{"compound": "Sn4In3AlBa4H4", "space_group": "P3m1", "method": "HSE06", "cell volume per atom [Å³/atom]": 26.1}
{"compound": "InGa3N2Sb2", "space_group": "Cm", "method": "PBEsol", "cell volume per atom [Å³/atom]": 19.5}